| crystal | space group | case | theory | result |
|---|---|---|---|---|
| La2Au4Zn2GaSn | C222 | - | LAK | average DOS within approximately ±0.2 eV of the Fermi level 0.515 states/eV per atom |
| ZrTaSeTe3 | P3m1 | +1% biaxial strain in the (0001) plane | LDA | average DOS within approximately ±0.2 eV of the Fermi level 0.535 states/eV per atom; energy difference ΔE with respect to the unstrained lattice 1.761 meV/atom; average in-plane stress (σ_xx + σ_yy)/2 (tensile > 0) 1.049 GPa |